Formula, Case, Theory, Remark, Result
an interstitial O2 molecule in amorphous In-Ga-Zn oxide (In:Ga:Zn = 3:1:2), "at a site beside a void where it rests at charge 0 as a triplet O2 molecule, with O bonded to In at 2.64 Å, and O bonded to In at 2.53 Å, In at 2.59 Å", HISS, "a learned potential made the glass; not checked against measurements, and a related check on crystals missed; one site in one model", transition level below conduction band (0/-2) 1.49 eV; transition level below conduction band (0/-1) 1.75 eV; transition level below conduction band (-1/-2) 1.22 eV
O-vacancy defect in low-density a-InGaZnO4 (5.53 g cm⁻³), "structure 6, 168 atoms per cell", HSE06, a learned potential made the glass; not checked against measurements; the RPA puts such levels lower in energy; corrected for the glass's own relaxation, "transition level below conduction band (+2/0, between each charge's most stable site) 0.09 eV"
V_O in amorphous In-Zn-O (In:Zn = 1:2 at. ratio), "structure 3, 156 atoms per cell", HSE06 (relaxed in HSE06), a learned potential made the glass; not checked against measurements; the RPA puts such levels lower in energy, "transition level below conduction band (+2/0, between each charge's most stable site) -0.29 eV"
one F atom replacing one O atom in amorphous In-Ga oxide (In:Ga atomic ratio 2:1), "O site with d(O–Ga) = 1.81 Å and d(O–In) = 2.14, 2.28 Å in the defect-free cell", DD-PBE0, a learned potential made the glass; not checked against measurements; one site in one model, transition level below conduction band (+1/-1) -1.23 eV
F_O defect in amorphous Ga2O3, "at an O site with original Ga–O bond lengths of 1.79, 1.86 and 1.98 Å", HSE06 (relaxed in HSE06), "a learned potential made the glass; not checked against measurements; one site in one model; the ion has left its site, so it's more like an interstitial near a neutral vacancy", transition level below conduction band (+1/-1) -0.06 eV
H interstitial in amorphous In-Ga-O (In:Ga = 1:2), "structure 4, 180 atoms per cell", HSE06, a learned potential made the glass; not checked against measurements; the RPA puts such levels lower in energy, "transition level below conduction band (+1/-1, between each charge's most stable site, counting only the hydride at -1) -0.81 eV; transition level below conduction band (+1/-1, between each charge's most stable site) -0.53 eV"
interstitial O2 in amorphous In-Zn-O (In:Zn = 5:1), "at a site beside a void where it rests at charge 0 as a triplet O2 molecule, with O bonded to In at 2.65 Å, and O bonded to In at 2.54 Å", r²SCAN, "a learned potential made the glass; not checked against measurements, and a related check on crystals missed; one site in one model", transition level below conduction band (0/-2) 0.03 eV; transition level below conduction band (0/-1) 0.50 eV; transition level below conduction band (-1/-2) -0.44 eV
O-site N dopant in amorphous InGaZnO (In/Ga/Zn = 4/2/3), "where the host O had bonds of 1.83 Å to Ga, 2.03 Å to Zn and 2.18 Å to In", HISS, "a learned potential made the glass; not checked against measurements, and a related check on crystals missed; a single hole may be bound too weakly; one site in one model", transition level below conduction band (+1/0) 1.15 eV; transition level below conduction band (0/-1) 0.37 eV; transition level above valence band (+1/0) 1.89 eV; transition level above valence band (0/-1) 2.67 eV
O-site F dopant in amorphous InGaZnO (In/Ga/Zn = 2/3/1), at an O site with original bond lengths of 1.85 and 2.02 Å (Ga–O) and 2.09 Å (In–O), HISS, a learned potential made the glass; not checked against measurements; one site in one model, transition level below conduction band (+1/-1) -1.09 eV
interstitial O in amorphous In-Zn oxide (In:Zn = 1:5), "at a site where it rests at charge 0 as a peroxide ion, with O bonded to Zn at 1.99 Å, In at 2.21 Å, and O bonded to Zn at 2.03 Å, In at 2.20 Å, In at 2.47 Å", HSE06, "a learned potential made the glass; not checked against measurements, and a related check on crystals missed; the RPA puts such levels lower in energy; one site in one model", transition level below conduction band (0/-2) 0.72 eV
interstitial hydrogen in amorphous indium gallium zinc oxide (In:Ga:Zn = 10:1:1), "structure 3, 177 atoms per cell", HISS, a learned potential made the glass; not checked against measurements, "transition level below conduction band (+1/-1, between each charge's most stable site, counting only the hydride at -1) -0.90 eV; transition level below conduction band (+1/-1, between each charge's most stable site) -0.90 eV"
interstitial oxygen in amorphous indium gallium zinc oxide (In:Ga:Zn = 1:1:4), "at a site where it rests at charge 0 as a peroxide ion, with O bonded to Zn at 2.09 Å, Zn at 2.48 Å, In at 2.58 Å, and O bonded to Zn at 2.07 Å, In at 2.20 Å, In at 2.23 Å", DD-PBE0, "a learned potential made the glass; not checked against measurements, and a related check on crystals missed; one site in one model", transition level below conduction band (0/-2) 1.37 eV; transition level above valence band (0/-2) 1.92 eV
interstitial oxygen in amorphous indium gallium zinc oxide (In:Ga:Zn = 3:1:1), "site that forms a peroxide in charge state 0, with one O bonded to In at 2.19 and 2.24 Å and the other to Zn at 2.05 Å and In at 2.21 and 2.22 Å", r²SCAN, "a learned potential made the glass; not checked against measurements, and a related check on crystals missed; a single hole may be bound too weakly; one site in one model", transition level below conduction band (0/-1) 0.43 eV; transition level below conduction band (-1/-2) 0.45 eV; transition level above valence band (0/-1) 0.71 eV; transition level above valence band (-1/-2) 0.69 eV
interstitial oxygen in amorphous indium gallium zinc oxide (In:Ga:Zn = 5:1:6), "at a site where it rests at charge 0 as a peroxide ion, with O bonded to Zn at 2.15 Å, In at 2.26 Å, Zn at 2.45 Å, and O bonded to Zn at 2.01 Å, In at 2.23 Å, Ga at 2.32 Å", HSE06 (relaxed in HSE06), "a learned potential made the glass; not checked against measurements, and a related check on crystals missed; the RPA puts such levels lower in energy; one site in one model", transition level below conduction band (0/-2) 0.45 eV
interstitial oxygen in amorphous indium gallium zinc oxide (In:Ga:Zn = 1:2:1), "site with a peroxide configuration at q = 0, O–Ga = 1.87 Å and O–Zn = 2.22 Å on one O, O–Zn = 1.96 Å and O–In = 2.15 Å on the other", r²SCAN, "a learned potential made the glass; not checked against measurements, and a related check on crystals missed; a single hole may be bound too weakly; one site in one model", transition level below conduction band (0/-1) 0.56 eV; transition level below conduction band (-1/-2) 1.10 eV; transition level above valence band (0/-1) 1.11 eV; transition level above valence band (-1/-2) 0.58 eV
O interstitial in amorphous In-Zn-O (In:Zn = 1:1), "at a site where it rests at charge 0 as a peroxide ion, with O bonded to Zn at 2.08 Å, In at 2.18 Å, and O bonded to Zn at 1.96 Å, In at 2.19 Å, Zn at 2.36 Å", r²SCAN, "a learned potential made the glass; not checked against measurements, and a related check on crystals missed; the RPA puts such levels lower in energy; one site in one model", transition level below conduction band (0/-2) 0.57 eV
a-In2O3:O_i, "site that forms a peroxide in charge state 0, with O–In bond lengths of 2.16 and 2.22 Å for one O and 2.11, 2.33 and 2.53 Å for the other", HSE06, "a learned potential made the glass; not checked against measurements, and a related check on crystals missed; a single hole may be bound too weakly; one site in one model", transition level below conduction band (0/-1) -0.08 eV; transition level below conduction band (-1/-2) 0.65 eV; transition level above valence band (0/-1) 2.11 eV; transition level above valence band (-1/-2) 1.38 eV
an O vacancy holding one H in amorphous Ga-Zn oxide (Ga:Zn = 1:1), mean over 9 sites with 2 Ga + 1 Zn around the site, HSE06, "a learned potential made the glass; not checked against measurements; the RPA puts such levels lower in energy; some of its traps are shallow in r2SCAN, and may ionise in a larger cell", "transition level below conduction band (+1/-1) 0.02 eV; transition level below conduction band (+1/-1, after any downhill hop at each charge) -0.08 eV"
O-site N dopant in amorphous InGaZnO (In/Ga/Zn = 1/3/2), "where the host O had bonds of 1.84 Å to Ga, 1.89 Å to Zn and 2.16 Å to In", DD-PBE0, "a learned potential made the glass; not checked against measurements, and a related check on crystals missed; one site in one model; may include the glass's own relaxation", transition level below conduction band (+1/-1) 1.59 eV; transition level above valence band (+1/-1) 2.33 eV
interstitial O in amorphous In-Ga oxide (In:Ga = 3:1), "at a site where it rests at charge 0 as a peroxide ion, with O bonded to Ga at 2.07 Å, In at 2.25 Å, In at 2.61 Å, and O bonded to In at 2.05 Å, In at 2.19 Å", HSE06, "a learned potential made the glass; not checked against measurements, and a related check on crystals missed; a single hole may be bound too weakly; one site in one model", transition level below conduction band (0/-1) 0.33 eV; transition level below conduction band (-1/-2) 0.67 eV; transition level above valence band (0/-1) 1.93 eV; transition level above valence band (-1/-2) 1.59 eV
"defect of charge +2 consisting of holes self-trapped as a peroxide in an amorphous oxide of indium, gallium and zinc in the atomic ratio 4:1:1", "on atoms within a few Å of an O site at the VBM, initially bonded to Zn (1.92 Å), Zn (1.92 Å) and In (2.04 Å)", HISS, "a learned potential made the glass; not checked against measurements, and a related check on crystals missed; one site in one model", transition level below conduction band (+2/0) 1.66 eV; transition level above valence band (+2/0) 1.60 eV
one N atom replacing one O atom in amorphous In-Ga oxide (In:Ga atomic ratio 1:5), "O site, originally CN = 4 with r(O–Ga) = 1.89, 1.93, 2.06, 2.28 Å", DD-PBE0, "a learned potential made the glass; not checked against measurements, and a related check on crystals missed; a single hole may be bound too weakly; one site in one model; includes a lasting rearrangement of the glass", transition level below conduction band (+1/0) 2.09 eV; transition level above valence band (+1/0) 2.26 eV
H interstitial in amorphous Ga-Zn-O (Ga:Zn = 1:5), "structure 7, 150 atoms per cell", r²SCAN, a learned potential made the glass; not checked against measurements; the RPA puts such levels lower in energy; the trap may ionise in a larger cell, "transition level below conduction band (+1/-1, between each charge's most stable site) -0.66 eV"
Al_B–V_N complex in free-standing monolayer h-BN, -, r2SCAN+rVV10, the conduction band edge is a weakly bound state; such values missed their lab check, transition level below conduction band (+1/0) 4.04 eV; transition level below conduction band (0/-1) 1.36 eV